First-principles data

Task: estimate the DFT (LDA) result for MnAl2 in P6/mmm (remark: not the ground state).
Answer: magnetization M 0.8 μB/atom

Q: What does optB88-vdW give for Ca₂La₄Pd₃Pt₃ in I4/mmm?
A: The average DOS within approximately ±0.4 eV of the Fermi level is 0.592 states/eV per atom.

Q: What does DFT-HSE06 give for AuLuOS in Cmme?
A: The calculated bandgap is 0.9 eV.

Q: What does r2SCAN+D4 give for silver thioaluminate in P6₃/mmc (remark: without LO-TO splitting)?
A: The highest optical phonon frequency at Γ is 501 cm-1.